Computed values

SevenNet-0+D3(BJ) (machine-learned potential) predicts that YScCu2O2S2 [P4mm] (remark: without LO-TO splitting) has a top optical phonon of 546 cm⁻¹.
AM05 gives BaSiS3 [C2/m] a theoretical band gap of 2.84 eV.
HSE06 predicts that SrBiAs [Cmcm] has a theoretical band gap of 0.00 eV.
PBEsol predicts that MgSbS2I [C2/m] has a transverse speed of sound in a polycrystal of 2.329 km/s and an elastic Debye temperature of 265.2 K.
optB88-vdW gives Cs2SrZn2S4 [C2/m] an energy of formation of -1.45 eV per atom.
HSE12s gives Hf10PbSi [C2/m] (on the lattice of Ti10PbSi) a density of states within about 0.4 eV of the Fermi level of 0.651 states/eV per atom.
HSE06 predicts that HfNb3S6 [R-3] has an energy of formation of -1.29 eV per atom.
PBEsol gives Mg4NbPN6 [Cm] a lowest optical phonon at the zone centre (negative if imaginary) of 174.2 cm⁻¹, a mean electronic relative permittivity of 5.135 and a long-wavelength refractive index (mean over directions) of 2.266.